Calculated properties

We ran HSE06 on Na$_{3}$MoCl$_{6}$ (space group P6$_{3}$/mcm) and found that its calculated electronic band gap is 3.81 eV.